First-principles data

rev-vdW-DF2 run on WTiTe4 (space group P-6m2), antimony at the tellurium position (next to 3 W), 1 in 16 finished: substitution energy = 1.10 eV
LDA run on ordered PtGe0.5Si0.5 (space group Pm), antimony at the germanium position (site 4 of 4), 1 in 8 (remark: doubtful: it includes the strain energy of another functional's geometry) finished: substitution energy = 1.01 eV
LDA run on Sr2HfO4 (space group Pbam), Ba substituting for Sr, 1 in 8 (remark: doubtful: it includes the strain energy of another functional's geometry) finished: substitution energy = 0.73 eV
PET-OMat-S (machine-learned potential) run on Sn2S2SeTe (space group P3m1), bismuth at the tellurium position, under -0.75% of biaxial strain in the (0001) plane (on the ordered crystal's own axes), 1 in 4 (remark: doubtful: it includes the strain energy of another functional's geometry) finished: substitution energy = -0.11 eV
r2SCAN run on ordered CdSe0.75Te0.25 (space group P3m1), antimony at the cadmium position (site 2 of 4), 1 in 16 (remark: doubtful) finished: substitution energy = 2.58 eV
r2SCAN+D3(BJ) run on AcN (space group P63mc), Ge substituting for N, 1 in 24 (remark: doubtful: it includes the strain energy of another functional's geometry) finished: substitution energy = 3.05 eV
revPBE+D3(BJ) run on InGa2Al3As6 (space group P1), silicon at the arsenic position (site 4 of 6), 1 in 12 (remark: doubtful: it includes the strain energy of another functional's geometry) finished: substitution energy = 1.58 eV
PBEsol run on rock-salt InP (space group Fm-3m), O substituting for P, 1 in 16 (remark: doubtful) finished: substitution energy = -2.27 eV
PBEsol run on ordered Ge1.5Si1.5N4 (space group Imm2), sulfur at the nitrogen position (site 4 of 4), 1 in 16 (remark: doubtful: it includes the strain energy of another functional's geometry) finished: substitution energy = 3.66 eV
LDA run on ZnInAlO4 (space group Imma), cadmium at the indium position, 1 in 4 (remark: doubtful: it includes the strain energy of another functional's geometry) finished: substitution energy = 3.02 eV
PBEsol run on ordered Cd0.5Zn0.5Se (space group P63mc), bromine at the selenium position (next to 1 Cd and 3 Zn), under -1.5% of biaxial strain in the (0001) plane (on the ordered crystal's own axes), 1 in 16 finished: substitution energy = 0.97 eV
PBEsol run on magnesium aluminium oxide (space group Imma), zinc at the aluminum position (6-fold site), 1 in 8 (remark: doubtful: it includes the strain energy of another functional's geometry) finished: substitution energy = 5.93 eV
PBEsol run on FeSi-type RuSi (space group P213), Ga substituting for Si, 1 in 16 finished: substitution energy = 0.86 eV
PET-OMat-S (machine-learned potential) run on Mg2ZnO3 (space group P-3m1), cadmium at the zinc position, 1 in 6 finished: substitution energy = 1.09 eV
SCAN run on In3PAs2 (space group Pmm2), S substituting for P, 1 in 4 (remark: doubtful: it includes the strain energy of another functional's geometry) finished: substitution energy = -0.07 eV
PBEsol run on molybdenum monocarbide (space group P63/mmc), indium at the molybdenum position, 1 in 18 finished: substitution energy = 4.48 eV
PET-OMAD-S (machine-learned potential) run on TiTaSi4 (space group F222), molybdenum at the titanium position, 1 in 6 finished: substitution energy = 0.50 eV
PBE run on Heusler LiAg2Sn (space group Fm-3m), rhodium at the silver position, 1 in 16 finished: substitution energy = -0.24 eV
PBEsol run on Al3As2Sb (space group Imm2), Ge substituting for Sb, 1 in 5 finished: substitution energy = 0.91 eV
PET-OMat-S (machine-learned potential) run on rock-salt titanium(IV) carbide, manganese at the titanium position, 1 in 16 finished: substitution energy = 2.47 eV
PBEsol run on LiInAsCl (space group R3m), iodine at the chlorine position, 1 in 7 finished: substitution energy = 0.70 eV
LDA run on ThCoSn (space group P-62m), indium at the tin position, 1 in 9 (remark: doubtful: it includes the strain energy of another functional's geometry) finished: substitution energy = 0.40 eV
revTPSS run on TiSn3S7Se (space group Cm), indium at the tin position (next to 6 S), 1 in 6 (remark: doubtful: it includes the strain energy of another functional's geometry) finished: substitution energy = 0.74 eV
SevenNet-l3i5 (machine-learned potential) run on Hg3Zn3S5Se (space group P3m1), boron at the zinc position (site 3 of 3), 1 in 9 finished: substitution energy = 2.28 eV
MACE-MPA-0 (machine-learned potential) run on SrZn2P2 (space group P-3m1), copper at the zinc position, 1 in 12 finished: substitution energy = 0.54 eV
PBEsol run on Ba3Si4 (space group P42/mnm), cesium at the barium position (site 2 of 3), 1 in 12 finished: substitution energy = 1.99 eV
PBEsol run on ZrO2 (space group P42/nmc), Nb substituting for Zr, 1 in 8 finished: substitution energy = 3.32 eV
MACE-MPA-0 (machine-learned potential) run on Ge2As2Te5 (space group P-3m1), bismuth at the tellurium position (next to 6 Ge), 1 in 20 (remark: doubtful: it includes the strain energy of another functional's geometry) finished: substitution energy = 0.95 eV
WC run on Ta4W2CN5 (space group Pm), sulfur at the nitrogen position (site 5 of 5), 1 in 10 (remark: doubtful: it includes the strain energy of another functional's geometry) finished: substitution energy = 3.10 eV
PET-OMat-S (machine-learned potential) run on SrAlSi (space group P-6m2), gallium at the silicon position, 1 in 8 finished: substitution energy = -0.06 eV
r2SCAN run on ordered NiGe0.25Si0.75 (space group Pm), cobalt at the silicon position (site 1 of 3), 1 in 12 (remark: doubtful: it includes the strain energy of another functional's geometry) finished: substitution energy = 1.54 eV
vdW-DF2 run on In2AlAsSb2 (space group P3m1), selenium at the antimony position (next to 1 Al and 3 In), 1 in 8 (remark: doubtful: it includes the strain energy of another functional's geometry) finished: substitution energy = -0.81 eV